Formula  Case  Functional  Remark  Result
the reaction CH3OH* → CH3O* + H* on Mo(110) precovered with 8.0 O per nm²  1.12 nm² cell  RPBE//rev-vdW-DF2  -  energy barrier for the surface reaction from the adsorbed initial state 0.76 eV; reverse reaction barrier with respect to separately adsorbed products 1.73 eV; ETS(covered) − ETS(clean), both relative to the gas phase 0.42 eV
the reaction CH3OH* → CH3* + OH* on Al/Ru-terminated RuAl(110)  -  rev-vdW-DF2  this method missed its lab check; the path may rise further; only an estimate, as no saddle converged  energy barrier for the surface reaction from the adsorbed initial state 0.68 eV; transition-state energy referenced to the vapor-phase reactant -0.01 eV
the reaction Rh(MeCp)(chd)* → Rh(chd)* + (MeCp)* on Rh(211) precovered with 11.2 H per nm²  1.78 nm² cell, chd: 1,3-cyclohexadiene  rev-vdW-DF2  this method missed its lab check on clean surfaces' barriers; an adsorbate's ring lies on the surface, and has nearly left its metal  energy barrier for the surface reaction from the adsorbed initial state 0.23 eV
reaction Ir(EtCp)(cod)* → Ir(cod)* + (EtCp)* on Ir(211) precovered with 7.7 NH per nm²  1.82 nm² cell, cod: 1,5-cyclooctadiene  rev-vdW-DF2  this method missed its lab check on clean surfaces' barriers; an adsorbed state may be short-lived; the saddle has no imaginary mode on a rigid slab; DFT didn't follow the whole path  energy barrier for the surface reaction from the adsorbed initial state 1.17 eV
CH3CH(CH3)OH* → CH3C(CH3)OH* + H* on Ru(0001) with 0.6 p-cymene molecules per nm² preadsorbed  1.59 nm² cell, cymene: p-cymene  optB88-vdW//rev-vdW-DF2  the same calculation in rev-vdW-DF2 missed its lab check on clean surfaces' barriers  energy barrier for the surface reaction from the adsorbed initial state 0.94 eV
CoSi2(110) surface reaction SiH3N(C(CH3)(NCH(CH3)2))(CH(CH3)2) → iPr-amd + SiH3 (Co/Si termination, all species adsorbed)  iPr-amd: N,N'-diisopropylacetamidinate  optB88-vdW//rev-vdW-DF2  the same calculation in rev-vdW-DF2 missed its lab check; a lower, chelated state may have been missed; the path may rise further; it probably has a faster way to split; only an estimate, as no saddle converged  energy barrier for the surface reaction from the adsorbed initial state 0.03 eV
reaction Al(acac)(CH3)2* → Al(acac)(CH3)* + CH3* on Al/Cu-terminated η2-CuAl(001) (axes b < c < a)  acac: acetylacetonate  RPBE//rev-vdW-DF2  -  energy barrier for the surface reaction from the adsorbed initial state 0.38 eV; transition-state energy referenced to the vapor-phase reactant 0.07 eV